monoclinic ordered ScGa₀.₅Al₀.₅O₃ (Cm), in the In₂GaAlO₆ lattice by vdW-DF-cx => computed band gap E_g 3.3 eV
rhombohedral B₂Al₃N₅ (R3m) by PET-OMat-S (machine-learned potential) => ΔH_f -1.0 eV/atom